First-principles data

Neutral antisite aluminum on the silicon sublattice (site 1 of 2) in kyanite (Al2SiO5) (32-atom cell) was studied in HSEsol, where its computed width of the largest electronic gap close to EF equals 6.827 eV, its computed energy gap between occupied and unoccupied states equals 0.279 eV, its net magnetic moment of the simulation cell (spin only) equals 1 μ_B and its largest on-site spin moment equals 0.486 μ_B. Experimentally, undoped Al2SiO5 (kyanite, P-1) has a band gap of 9.4 eV (300 K, normal-incidence specular reflectance).
Aluminum substituting for tin (site 2 of 2) in Sn3TiO8 [No. 71] (11.1% Al) was studied in DFT (PBE), where its length of lattice vector a equals 6.294 angstrom, its cell parameter along the b axis equals 6.708 angstrom, its unit-cell edge length c equals 6.745 angstrom, its ⟨d⟩ from the doped site to its 6 NNs equals 1.968 angstrom and its volumetric strain based on volume per atom equals -2.007 %.